Computed values

Formula & System & Theory & Remark & Result \\
\hline
monoclinic Ga$_{2}$O$_{3}$ (β phase, C2/m) with a substitutional Ge density of 6.3×10²⁰/cm³ (1.67% of the Ga lattice sites) & dopants: neutral and periodic, site neighbors: 4 O, lattice: undoped r2SCAN, site symmetry: m, SOC: off & TASK on r2SCAN geometries & the same calculation in HSE06 missed its lab check; another form is close in energy, and other methods may prefer it & theoretical change in the band gap on doping (between the host-like band edges) -0.073 eV \\
aqueous cleavage of the Si-O bond of Si(OH)-O at a bridgehead of the cage Si(OSiH2O)3SiH (a cluster model of SiO2) by HF2⁻ & extra explicit waters: 3, etchant: 1 M, mechanism: associative & LC-ωPBE-D3(BJ)/SMD//B3LYP-D4 & this method missed its lab check & Gibbs energy barrier at 25 °C (largest rise from the reactants or any minimum reached first) 52.4 kJ/mol; log10 of the Eyring rate per bond in s⁻¹ (25 °C, 1 mol/L of etchant) 3.6 \\
clean NiAl(110) slab & intact adsorbed CO2, surface concentration Γ = 1.08 nm⁻² & r2SCAN on r2SCAN+rVV10 geometries & at best metastable, as a reacted form is lower & work function with the adsorbate 5.17 eV \\
gas-phase dissociation HfCp2(OH)2 → HfCp2(OH) + OH & - & ωB97M-V//ωB97X-D3(BJ) & not checked against measurements & bond dissociation energy at 0 K 4.85 eV \\